Calculated properties

- Ru(CH3CH)Cp(CO)2 adsorbed on Ru(10-11): RPBE//rev-vdW-DF2 (remark: the same calculation in rev-vdW-DF2 missed its lab check; some starts fell apart, so it may be short-lived) formation energy (reference phases: Ru(s), CH$_4$(g), H$_2$O(g), H$_2$(g)) 10.80 eV
- chlorine interstitial in low-density a-InGaZnO$_4$ with a density of 5.53 g cm⁻³, at a site where it rests at charge -1 as a chloride ion, with Cl bonded to Zn at 2.32 Å, Fermi level at the conduction band minimum, against ½Cl2: DFT-HSE06 (remark: a learned potential made the glass; not checked against measurements; one site in one model) energy required to form the defect in charge state -1 -1.18 eV